Within revTPSS, monoclinic Cs3Mg3BrCl8 [Cm] (remark: doubtful: it includes the strain energy of another functional's geometry) is found to have an energy of mixing ΔE_mix (reference states: CsMgCl3 and CsMgBr3, both in space group R-3m) of 1.976 meV per atom.